Relaxed structures from a DFT study of the gas-phase ligand exchange Cu(P(CH3)3)(acac) + Zn(C2H5)2 → Cu(P(CH3)3)(C2H5) + Zn(C2H5)(acac); acac: acetylacetonate

They can include metastable forms and fragments. Learned potentials proposed many of the starting structures.

A free molecule (5 C, 1 Cu, 14 H and 1 P atoms, singlet), relaxed in ωB97X-D3(BJ):
21
pbc="F F F"
Cu 0.105 0.39 0.998
C 0.77 1.145 2.666
H 0.188 2.057 2.901
H 0.539 0.443 3.491
C 2.271 1.484 2.701
H 2.598 1.91 3.67
H 2.545 2.22 1.925
H 2.899 0.594 2.521
C 0.645 -0.905 -2.108
H 1.331 -1.64 -1.663
H 1.227 -0.008 -2.362
H 0.205 -1.325 -3.026
P -0.64 -0.466 -0.893
C -1.594 -2.011 -0.74
H -1.927 -2.378 -1.722
H -2.471 -1.835 -0.101
H -0.97 -2.777 -0.257
C -1.757 0.602 -1.858
H -1.241 1.541 -2.105
H -2.082 0.11 -2.787
H -2.64 0.85 -1.25

The reactants' complex (12 C, 1 Cu, 26 H, 2 O, 1 P and 1 Zn atoms, singlet), relaxed in ωB97X-D3(BJ):
43
pbc="F F F"
Cu -0.22 -0.675 -0.345
C 3.351 0.027 1.88
H 2.913 0.858 2.456
H 3.966 -0.591 2.547
H 3.984 0.469 1.095
C 2.227 -0.746 1.233
O 1.536 -0.08 0.385
C 2.01 -2.082 1.576
H 2.708 -2.532 2.283
C 0.959 -2.907 1.089
C 0.912 -4.351 1.544
H 0.96 -5.002 0.658
H -0.057 -4.538 2.033
H 1.727 -4.611 2.232
O 0.038 -2.549 0.307
C -3.369 -0.934 -1.299
H -3.651 -1.074 -0.245
H -4.227 -0.527 -1.856
H -3.095 -1.917 -1.708
P -1.924 0.174 -1.383
C -2.616 1.76 -0.821
H -2.818 1.713 0.258
H -1.885 2.561 -0.997
H -3.547 1.991 -1.362
C -1.709 0.436 -3.17
H -2.644 0.783 -3.635
H -1.395 -0.506 -3.642
H -0.919 1.182 -3.332
Zn 0.564 1.904 0.246
C 1.147 2.486 -1.557
H 0.281 2.868 -2.133
H 1.809 3.366 -1.448
C 1.873 1.401 -2.364
H 2.791 1.071 -1.852
H 1.257 0.493 -2.482
H 2.162 1.734 -3.378
C -0.321 1.954 2.021
H -1.113 2.726 2.021
H 0.419 2.311 2.763
C -0.903 0.616 2.503
H -1.395 0.688 3.49
H -1.663 0.217 1.804
H -0.128 -0.163 2.59

The reactants' complex (12 C, 1 Cu, 26 H, 2 O, 1 P and 1 Zn atoms, singlet), relaxed in ωB97X-D3(BJ):
43
pbc="F F F"
Cu 0.084 0.746 0.263
C 3.98 1.951 1.575
H 3.694 2.734 2.295
H 4.837 1.389 1.97
H 4.271 2.457 0.642
C 2.774 1.077 1.302
O 1.761 1.669 0.843
C 2.88 -0.316 1.566
H 3.843 -0.683 1.92
C 1.86 -1.258 1.406
C 2.136 -2.72 1.663
H 2 -3.269 0.717
H 1.395 -3.108 2.378
H 3.15 -2.903 2.043
O 0.661 -0.993 1.046
C -2.211 0.619 -2.301
H -2.664 -0.321 -1.956
H -2.965 1.208 -2.845
H -1.38 0.37 -2.974
P -1.582 1.549 -0.87
C -3.092 1.903 0.08
H -3.492 0.962 0.483
H -2.847 2.563 0.925
H -3.852 2.386 -0.552
C -1.167 3.164 -1.604
H -2.02 3.593 -2.152
H -0.318 3.038 -2.292
H -0.856 3.855 -0.807
Zn -0.822 -1.774 -0.404
C -2.451 -1.843 0.722
H -2.749 -2.9 0.849
H -3.305 -1.383 0.188
C -2.287 -1.193 2.103
H -1.504 -1.697 2.692
H -1.968 -0.138 2.028
H -3.215 -1.211 2.705
C 0.35 -1.971 -1.992
H -0.27 -2.046 -2.905
H 0.863 -2.949 -1.921
C 1.405 -0.869 -2.174
H 0.948 0.135 -2.258
H 2.026 -1.007 -3.078
H 2.098 -0.818 -1.317
